C10H24Cu2N4O8 in #2, at 8 GPa; rVV10 (remark: not the ground state; doubtful); lowest optical phonon at the zone centre (negative if imaginary): 92.34 cm⁻¹
ordered In0.625Ga0.375Te0.5Se0.5 in #156; MACE-MPA-0+D3(BJ) (machine-learned potential); lowest optical phonon at the zone centre (negative if imaginary): 10.81 cm⁻¹